With r²SCAN+SOC, we obtain for Cᵢ[0] in ZrCuAl₂ (space group P4/mmm, #123) (32-atom cell, μi = μi(pure element)) (remark: doubtful: it includes the strain energy of another functional's geometry) an E_form of 0.7 eV.

Calculations on Co_Pd[0] in FeCoPdNi (space group P4mm, #99) (32-atom cell, μi = μi(pure element)) with vdW-DF2 (remark: doubtful: it includes the strain energy of another functional's geometry) yield an E_form of -0.8 eV.